DFT results

C1b MnCoSb, cobalt-site nickel (NiCo), 1 out of 8 by GGA-PBE → electronic density of states near the Fermi level (within about 0.4 eV) 0.592 states/eV per atom, net spin magnetisation per cell 25.03 μB, largest single-site spin moment (m_max) 3.321 μB